DFT results

Cu2TlSe2 (001) surface (I4/mmm, No. 139), alternative slab cut
functional: DFT (r2SCAN)
specific surface energy: 0.3 J m-2

Cu12CaSr5Si6Se24 (010) surface (C2, No. 5)
functional: DFT (r2SCAN)
specific surface energy: 0.2 J m-2

Ti8La2Ca5O24 (100) surface (Pm, No. 6)
functional: DFT (r2SCAN)
specific surface energy: 1.1 J m-2

AgMg3PdP3O12 (130) surface (Imma, No. 74)
functional: r²SCAN+rVV10
remark: perhaps lowered by a distortion
specific surface energy: 1.1 J m-2

KCdAlP2 (P2/m), (11-2) surface
functional: DFT (r2SCAN)
specific surface energy: 0.5 J m-2

L10 FePt (P4/mmm), (102) surface
functional: DFT (r2SCAN)
specific surface energy: 2.2 J m-2

PdMgTeO6 (10-11) surface (P321, No. 150)
functional: DFT (r2SCAN)
remark: may be polar
specific surface energy: 1.3 J m-2

TaCoTe4 (001) surface (Pmn2_1, No. 31), NM calculation
functional: r²SCAN+rVV10
specific surface energy: 0.2 J m-2

PdNiLaBa (001) surface (Pmmn, No. 59), NM calculation
functional: r²SCAN+rVV10
specific surface energy: 0.3 J m-2

Be2CdS3 (100) surface (Cmc2_1, No. 36)
functional: r²SCAN+rVV10
specific surface energy: 0.7 J m-2

V4Mo3Tc (Pmmm), (011) surface
functional: DFT (r2SCAN)
specific surface energy: 3.0 J m-2

Sr2CaAlO4F (Ima2), (211) surface
functional: DFT (r2SCAN)
specific surface energy: 1.1 J m-2

Sc2Mg5O8 (001) surface (Immm, No. 71)
functional: DFT (r2SCAN)
specific surface energy: 1.0 J m-2

Fe8Y23SbO48 (010) surface (P1, No. 1)
functional: DFT (r2SCAN)
specific surface energy: 0.7 J m-2

ReAu5Bi6Sb6 (P-3), (10-10) surface
functional: DFT (r2SCAN)
remark: perhaps lowered by a distortion
specific surface energy: 0.5 J m-2

AlRe3HfSc (01-15) surface (R3m, No. 160)
functional: DFT (r2SCAN)
specific surface energy: 2.5 J m-2